compound  symmetry  method  E_exf [meV/Å²]
V2O5  C2/m  r2SCAN+D4  14.8